| Formula | Space group | System | Functional | Remark | Result |
|---|---|---|---|---|---|
| RuMo₂Al | Fm3̄m, no. 225 | using the RuCo₂Al cell parameters | PBE | - | density of electronic states g(E) within roughly 0.2 eV on either side of the Fermi level 0.950 states/eV per atom; mean Fermi velocity ⟨vF⟩ 4.344 10⁵ m/s |
| CoNi₂Pd | I4̄m2, no. 119 | using the CoNi₂Cu cell parameters | PBEsol | - | density of electronic states g(E) within roughly 0.2 eV on either side of the Fermi level 1.084 states/eV per atom; mean Fermi velocity ⟨vF⟩ 3.002 10⁵ m/s; spin polarization near the Fermi level -68.70 %; largest single-site spin moment (m_max) 1.707 μB; isotropically averaged Drude plasma energy 6.327 eV; basal-plane Drude plasma energy ħω_p 6.518 eV |
| alpha-tin | - | - | PBEsol | - | density of electronic states g(E) within roughly 0.2 eV on either side of the Fermi level 0.074 states/eV per atom |
| AgIn | R3̄m, no. 166 | - | r²SCAN | - | density of electronic states g(E) within roughly 0.2 eV on either side of the Fermi level 0.353 states/eV per atom; mean Fermi velocity ⟨vF⟩ 12.06 10⁵ m/s; energy relative to the P4/mmm phase 1.57 meV atom⁻¹ |
| Ni₂AsCl | P4mm, no. 99 | using the Cu₂AsCl cell parameters | LDA | - | density of electronic states g(E) within roughly 0.2 eV on either side of the Fermi level 0.924 states/eV per atom; mean Fermi velocity ⟨vF⟩ 2.103 10⁵ m/s |
| MnNi4Co5 | P3m1 | +1.5% uniaxial strain along [1-100] | PBEsol | - | density of electronic states g(E) within roughly 0.2 eV on either side of the Fermi level 1.244 states/eV per atom; spin polarization near the Fermi level -45.68 %; largest single-site spin moment (m_max) 1.722 μB; strain-induced change in total energy 2.207 meV atom⁻¹; σ (uniaxial, tension positive) 4.437 GPa |
| TaVCo₄ | F4̄3m, no. 216 | - | PBEsol | - | density of electronic states g(E) within roughly 0.2 eV on either side of the Fermi level 1.722 states/eV per atom; spin polarization near the Fermi level -4.18 %; largest single-site spin moment (m_max) 0.217 μB |
| hcp Re | P63/mmc | +1.5% biaxial strain in the (0001) plane | PBEsol | - | density of electronic states g(E) within roughly 0.2 eV on either side of the Fermi level 0.863 states/eV per atom; strain-induced change in total energy 14.86 meV atom⁻¹; mean in-plane normal stress in the tension-positive convention 10.30 GPa |
| Mo2ReS5Se | - | sheet, -2% uniaxial strain along a shortest lattice vector | WC | - | density of electronic states g(E) within roughly 0.2 eV on either side of the Fermi level 0.515 states/eV per atom |
| TiZr₂NbSi₄ | Pmmm, no. 47 | - | PBEsol | - | density of electronic states g(E) within roughly 0.2 eV on either side of the Fermi level 0.529 states/eV per atom |
| Ge3Sn | P3m1 | - | PBE | - | density of electronic states g(E) within roughly 0.2 eV on either side of the Fermi level 0.177 states/eV per atom |
| InBAs₂ | P4̄m2, no. 115 | ε_biax = +3% in the (001) plane | r²SCAN | - | density of electronic states g(E) within roughly 0.2 eV on either side of the Fermi level 0.016 states/eV per atom; strain-induced change in total energy 14.96 meV atom⁻¹; mean in-plane normal stress in the tension-positive convention 3.781 GPa |
| TaNb₂C₃ | Immm, no. 71 | using the TaNb₂N₃ cell parameters | PBE | - | density of electronic states g(E) within roughly 0.2 eV on either side of the Fermi level 0.322 states/eV per atom |
| WMoN2 | Pmm2 | +2% uniaxial strain along [100], other dimensions held | PBEsol | doubtful: the average over energy may be far from the value at the Fermi level itself, and can even change the other way | density of electronic states g(E) within roughly 0.2 eV on either side of the Fermi level 0.525 states/eV per atom |
| Cr3RuCN3 | P3m1 | on the lattice of Mo3RuCN3 | PBE | - | density of electronic states g(E) within roughly 0.2 eV on either side of the Fermi level 0.586 states/eV per atom; spin polarization near the Fermi level 8.37 %; largest single-site spin moment (m_max) 2.034 μB |
| TaNb4C5 | P-6m2 | on the lattice of TaNb4N5 | PBE | - | density of electronic states g(E) within roughly 0.2 eV on either side of the Fermi level 0.755 states/eV per atom |
| Pd₂Ge | P6₃/mmc, no. 194 | at 6 GPa | r²SCAN | - | density of electronic states g(E) within roughly 0.2 eV on either side of the Fermi level 0.467 states/eV per atom |
| Ga₂NAs | P3m1, no. 156 | ε_biax = -2.4% in the (0001) plane | PBEsol | - | density of electronic states g(E) within roughly 0.2 eV on either side of the Fermi level 0.160 states/eV per atom; mean Fermi velocity ⟨vF⟩ 4.111 10⁵ m/s; strain-induced change in total energy 12.57 meV atom⁻¹; mean in-plane normal stress in the tension-positive convention -5.107 GPa |
| rhenium ditelluride | P3̄m1, no. 164 | - | rev-vdW-DF2 | - | density of electronic states g(E) within roughly 0.2 eV on either side of the Fermi level 0.668 states/eV per atom; mean Fermi velocity ⟨vF⟩ 3.304 10⁵ m/s; spin polarization near the Fermi level 60.18 %; largest single-site spin moment (m_max) 1.008 μB; ΔE relative to 2H 105.0 meV atom⁻¹ |
| ScNbNi₂ | Pm, no. 6 | [100] axis strained uniaxially by +1.2% | PBEsol | - | density of electronic states g(E) within roughly 0.2 eV on either side of the Fermi level 0.768 states/eV per atom; mean Fermi velocity ⟨vF⟩ 1.998 10⁵ m/s; strain-induced change in total energy 0.553 meV atom⁻¹; σ (uniaxial, tension positive) 0.872 GPa |
| VTaC₂ | P4/mmm, no. 123 | - | r²SCAN | - | density of electronic states g(E) within roughly 0.2 eV on either side of the Fermi level 0.491 states/eV per atom; mean Fermi velocity ⟨vF⟩ 5.356 10⁵ m/s |
| Sr2TiFeO6 | Fm-3m | on the lattice of Sr2RuFeO6 | AM05 | - | density of electronic states g(E) within roughly 0.2 eV on either side of the Fermi level 0.366 states/eV per atom; spin polarization near the Fermi level -87.94 %; largest single-site spin moment (m_max) 1.688 μB |
| CaPd₅ | P6/mmm, no. 191 | - | PBEsol | - | density of electronic states g(E) within roughly 0.2 eV on either side of the Fermi level 0.859 states/eV per atom; isotropic shear modulus μ (Hill approximation) 60.93 GPa; modulus of elasticity (Hill average) 159.3 GPa; stiffness matrix element C11 206.2 GPa; stiffness matrix element C12 94.47 GPa; stiffness matrix element C13 94.35 GPa |
| LiNbSe₃ | R3̄c, no. 167 | at 4 GPa | PBEsol | - | density of electronic states g(E) within roughly 0.2 eV on either side of the Fermi level 0.150 states/eV per atom |